BiSb3Se4Cl4 (space group Cm, #8); DFT (LDA); volume per atom 27 Å³ per atom
CaZnF5 (space group C2/c, #15), Cd_Zn, 1 in 4; DFT (r2SCAN); substitutional energy 0.9 eV
NiSi2 (space group I4/mmm), under -0.75% of biaxial strain in the (001) plane; LAK; density of states within about 0.4 eV of the Fermi energy 0.262 states/eV per atom
A15 Mo3Ir; r²SCAN+SOC; density of states within about 0.4 eV of the Fermi energy 1.048 states/eV per atom